## gaseous RuO4, name: ruthenium tetroxide
ωB97M-V//ωB97X-D3(BJ) results
remark: not checked against measurements; unsure, as CCSD(T) disagrees; the double hybrid and the other functionals disagree
vertical photodetachment energy of the anion: 3.53 eV